Calculated properties

Q: What does SevenNet-0 (machine-learned potential) give for Cs2PtF2Br2 in Pmm2?
A: The formation energy is -1.7 eV/atom.